Computed values

r2SCAN+rVV10 predicts that the reaction O-H* + SiMe3(NMe2) + MeNH2 → O-SiMe3* + HNMe2 + MeNH2 (first ligand exchange) on α-cristobalite SiO$_2$(101) with single silanols (one OH per surface Si) at 4.9 per nm² (surface cell area 1.63 nm²) has a formed Si-O bond length in the final state (FS) of 1.65 Å. r2SCAN+rVV10 predicts that the reaction O-H* + Si2Cl6 → O-Si(SiCl3)Cl2* + HCl (first ligand exchange; SiCl3 = trichlorosilyl) on monoclinic HfO$_2$($\bar{1}$11) with hydroxyl coverages of 2.3 OH/nm² (terminal) and 2.3 OH/nm² (bridging) (surface cell area 1.31 nm²) has a formed Si-O bond length in the final state (FS) of 1.76 Å. r2SCAN+rVV10 predicts that the etch step (*Si)2(*SiH)Si(OH) + H2O(g) + NH3(g) → (*Si)2Si(OH)2 + *SiH2 + NH3(g) (H2O breaking the Si-Si dimer bond, with NH3 as the proton's relay) on (2×1)-reconstructed Si(100) carrying one H on every dimer atom (surface unit cell of 1.18 nm²) has a d_Si-O (new bond, product) of 1.65 Å and a d_Si-H (new bond, product) of 1.48 Å. r2SCAN+rVV10 predicts that the reaction O-H* + Si3H8 → O-SiH2(SiH3)* + SiH4 on amorphous Al2O3 with 7.2 OH per nm² (1.11 nm² cell) (remark: one patch of a glass that a learned potential made; other bonds change too; the slab has a lower form) has a final-state (FS) bond length of the new Si–O bond of 1.60 Å.